Computed values

* a-InGaO (In:Ga = 1:2), Ga atom (bonded to 4 O; 3.88 Å from the defect) at an O vacancy (charge 0; the missing O was bonded to 3 Ga; nearest metals Ga at 1.5 Å, In at 2.2 Å, Ga at 2.8 Å, Ga at 2.9 Å and Ga at 3.4 Å): HSE06 on r2SCAN geometries (remark: such values missed their lab check; a learned potential made the glass) quadrupole coupling C_Q of ⁷¹Ga 24.1 MHz
* a-InGaO (In:Ga = 1:5), Ga atom (bonded to 5 O; to 4 O without the defect; 2.29 Å from the defect) at interstitial H (charge -1; as a hydroxyl; nearest metals Ga at 2.3 Å, Ga at 2.7 Å, Ga at 2.7 Å, Ga at 2.7 Å and In at 2.8 Å): LAK on r2SCAN geometries (remark: such values missed their lab check; a learned potential made the glass; metals trap two of the electrons, and in HSE06 such forms are almost never as stable as charge +1; includes a lasting rearrangement of the glass) quadrupole coupling C_Q of ⁷¹Ga 9.4 MHz